Computed values

optB86b-vdW on r2SCAN geometries run on Ru-Al compound Ru2Al3 (space group I4/mmm), vacancy-mediated Re diffusion, on Al's site, paired with a vacancy of Al (remark: the same calculation in r2SCAN missed its lab check) finished: Q at fixed vacancy concentration = 0.69 eV